| Crystal | Symmetry | System | Functional | Remark | Result |
|---|---|---|---|---|---|
| C | No. 227 | Ge–C complex (Ge_C–Cᵢ), charge +1, C1 but nearly Cs symmetry, local vibrational mode: the 3rd highest of 3 found about its light atoms, mostly of atoms other than the defect's C | PBEsol at r²SCAN's lattice | - | harmonic frequency 1471 cm⁻¹ |
| α-cristobalite SiO2(101) with 4.9 single silanols per nm² | - | band of the torsion of OH bonded to Si (2 modes per cell) at the reacting site before the step O-HfCl3* + glycol → O-HfCl2(OCH2CH2OH)* + HCl (earlier: HfCl4 binds at O-H and loses Cl as HCl), 1.6 nm² cell | r²SCAN+rVV10 | such values missed their lab check in r2SCAN+rVV10; less sure, as it couples to atoms that were held | intensity-weighted mean harmonic frequency 497 cm⁻¹; harmonic freq. (deuterated, H → D) 361 cm⁻¹ |
| α-Ge | - | P–Si complex (P_Ge–Si_Ge), at the measured lattice, charge +1, C3v symmetry, local vibrational mode: the 3rd highest of 3, 2-fold degenerate | r²SCAN | - | harmonic frequency 325 cm⁻¹; harmonic frequency calculated in the 64-atom host supercell with one k-point 330 cm⁻¹; harmonic vibrational frequency with silicon-30 substituted for the defect's silicon-28 atom 324 cm⁻¹ |
| uncovered (111) face of iridium | - | band of the antisymmetric C-H stretch of CH3 bonded to N (2 modes per cell) at the reacting site after the step SiMe3* → SiMe2* + Me* (earlier: SiMe3(NMe2) dissociates at its bond to NMe2), A_cell = 1.0 nm² | PBEsol | such values missed their lab check in r2SCAN+rVV10; the product may have lower forms | intensity-weighted mean harmonic frequency 2995 cm⁻¹ |
| hydroxylated monoclinic HfO2(001), with 7.6 bridging OH per nm² | - | band of the antisymmetric Hf-O stretch of O bonded to two Hf and Mo (mixed with the Hf-O stretch of O bonded to two Hf and Mo; antisymmetric Mo-O stretch of O bonded to two Hf and Mo; the lower in wavenumber of 2 such; one mode per cell) at the reacting site after the step O-H* + O-MoO2Cl* → (O)2MoO2* + HCl (earlier: MoO2Cl2 binds at O-H and loses Cl as HCl), 1.1 nm² cell | r²SCAN+rVV10 | such values missed their lab check in r2SCAN+rVV10; the product may have lower forms; less sure, as it couples to atoms that were held | harmonic vibrational frequency 562 cm⁻¹ |
| 4H-SiC | - | Be–F complex (Be_Si–Fᵢ), 4H polytype, charge 0, Cs symmetry, local vibrational mode: the only one | RPBE at r²SCAN's lattice | may lie within the host's longitudinal optical band | harmonic frequency 977 cm⁻¹ |
| AlN(101̄0) with NH₂ and H coadsorbed one per site on all first-layer Al and N atoms respectively | - | band of the symmetric Hf-N stretch of NH2 bonded to Hf (one mode per cell) at the reacting site after the step N-H* + N-Hf(NH2)3* → (N)2Hf(NH2)2* + NH3 (earlier: HfCl4 binds at N-H and loses Cl as HCl, then NH3 replaces the grafted group's Cl with NH2, releasing HCl (three times)), A_cell = 0.9 nm² | r²SCAN+rVV10 | the product may have lower forms; less sure, as it couples to atoms that were held | harmonic vibrational frequency 574 cm⁻¹; harmonic freq. (deuterated, H → D) 539 cm⁻¹ |
| amorphous InGaZnO₄ surface carrying 6.9 × 10¹⁴ OH/cm² | - | band of the umbrella of SiH3 bonded to O (mixed with the antisymmetric deformation of SiH3 bonded to O; one mode per cell) at the reacting site before the step O-H* + O-SiH3* → (O)2SiH2* + H2 (earlier: SiH3(NiPr2) binds at O-H and loses NiPr2 as HNiPr2), A_cell = 1.2 nm² | r²SCAN+rVV10 | such values missed their lab check in r2SCAN+rVV10; one small patch, and a learned potential made the glass | harmonic vibrational frequency 978 cm⁻¹ |